When PaAs (100) [Fm-3m] covered by ScSb (100) [Fm-3m] is calculated with r²SCAN+rVV10, the work of separation is 1.86 J/m², the shortest distance across is 2.78 Å and the contact potential is 1.03 eV. When I4/mmm La2BiO2(101) on P42/mnm GeO2(100) is calculated with r²SCAN+rVV10 (remark: this method failed a lab check: work of separation), the work of separation is 1.08 J/m². When P63mc AlN(10-10) on Pmn21 Cu2ZnSiS4(110) is calculated with r²SCAN+rVV10, the work of separation is 0.954 J/m², the shortest distance across is 1.98 Å and the interface dipole is -0.740 eV. We ran r²SCAN+rVV10 on Yb (110) [Fm-3m] covered by LaCuO3 (11-20) [R-3c], lattice match 2 and found that its work of separation is 5.03 J/m² and its shortest distance across is 2.09 Å. When CdS (110) [F-43m] covered by SrSnO3 (001) [Pnma] is calculated with r²SCAN+rVV10, the work of separation is 1.33 J/m², the shortest distance across is 2.29 Å and the interface dipole is -0.542 eV. We ran r²SCAN+rVV10 on AlN (0001)A [P63mc] covered by ScB2 (0001) [P6/mmm] (remark: this method failed a lab check: work of separation) and found that its work of separation is 3.98 J/m². We ran r²SCAN+rVV10 on KErS2 (10-14) [R-3m] covered by MgO (100) [Fm-3m] and found that its work of separation is 0.360 J/m², its shortest distance across is 2.85 Å and its interface dipole is 0.344 eV. We ran r²SCAN+rVV10 on Ba2ZnSb2 (010) [Ibam] covered by Ca2Si (001) [Pnma] and found that its work of separation is 0.692 J/m², its shortest distance across is 3.20 Å and its interface dipole is 0.184 eV. We ran r²SCAN+rVV10 on P4/nmm LaOBr(001) on P63/mmc AgAlO2(10-10) and found that its work of separation is 0.273 J/m², its shortest distance across is 3.03 Å and its interface dipole is -0.120 eV. When Fd-3m Si(110) on F-43m GaP(110) is calculated with r²SCAN+rVV10, the work of separation is 2.81 J/m², the shortest distance across is 2.28 Å and the interface dipole is 0.111 eV. When BN (100) [F-43m] covered by HfN (100) [Fm-3m] is calculated with r²SCAN+rVV10 (remark: this method failed a lab check: work of separation), the work of separation is 3.12 J/m². We ran r²SCAN+rVV10 on CuInO2 (01-12) [R-3m] covered by MgF2 (110) [P42/mnm] and found that its work of separation is 0.535 J/m², its shortest distance across is 2.21 Å and its interface dipole is 0.543 eV. When Y2O3 (110) [Ia-3] covered by CaF2 (110) [Fm-3m] is calculated with r²SCAN+rVV10, the work of separation is 2.01 J/m², the shortest distance across is 2.22 Å and the interface dipole is -0.0998 eV. We ran r²SCAN+rVV10 on Cu (100) [Fm-3m] covered by W2C (111) [Pbcn] and found that its work of separation is 3.83 J/m², its shortest distance across is 2.07 Å and its contact potential is -0.249 eV. We ran r²SCAN+rVV10 on CaSe (100) [Fm-3m] covered by ThN (100) [Fm-3m] (remark: this method failed a lab check: work of separation) and found that its work of separation is 0.749 J/m². When Nb3Sn (111) [Pm-3n] covered by Ag (111) [Fm-3m] is calculated with r²SCAN+rVV10, the work of separation is 2.53 J/m², the shortest distance across is 2.81 Å and the contact potential is 0.858 eV.